Within GGA-PBEsol, Sc$_3$Ir$_2$Sn(110) (P4/mmm) (8.8 Å film) is found to have a surface energy of 1.50 J/m2.